First-principles data

C6H12O [Pc, monoclinic]; r²SCAN+rVV10; shear modulus of elasticity 6.7 GPa; Young's modulus E 16.9 GPa; Poisson's coefficient ν 0.25; density 1.18 g/cm³; B 11.1 GPa; A^U 0.63
MgZnAl3 [P2_1/m, monoclinic]; r2SCAN meta-GGA; atomic volume 17.5 Å3/atom
CaCoTe2O8 [Cmmm, orthorhombic]; HSE06 hybrid DFT; magnitude of the largest Co magnetic moment within atomic spheres 2.65 μ_B
KCuThSe2S [Cmcm, orthorhombic]; r²SCAN+rVV10; Vzz(K) -0.23 ×10²¹ V/m²; quadrupole asymmetry parameter for potassium 0.55; magnitude of e²qQ/h at the K site 0.328 MHz; max. NQR freq. (K) 0.172 MHz; Vzz(Cu) 0.54 ×10²¹ V/m²; quadrupole asymmetry parameter for copper 0.85
Mg3ZrAu2 [Pmc2_1, orthorhombic]; r2SCAN meta-GGA; Drude plasma energy ħΩ_p 3.46 eV; Fermi-surface rms average of vF 4.10 ×10⁵ m/s; product of electrical resistivity ρ and carrier mean free path λ 18.2 ×10⁻¹⁶ Ω m²; lowest plasma frequency ωp 3.01 eV; max. plasma freq. 4.23 eV; ρ0λ along the best axis 13.4 ×10⁻¹⁶ Ω m²
La2PdRhO6 [C2/m, monoclinic]; r²SCAN shifted to the HSE06 gap; static refractive index n(0) 2.73; electronic dielectric constant 7.43; optical constant n at 589 nm 3.30; optical anisotropy Δn in the long-wavelength limit 0.373; Δn at 589 nm 1.117; E_onset (direct absorption, α = 1/μm) 1.81 eV
Rb3La2CeTe6 [C2/m]; r²SCAN+rVV10; formation energy relative to the convex hull 0.0 meV atom⁻¹; E_coh per atom 4.24 eV/atom; density 4.96 g/cm³; ΔHf (incl. SOC) -1.711 eV/atom
MnIr3 [Pmm2]; r2SCAN meta-GGA; E_f -0.22 eV/atom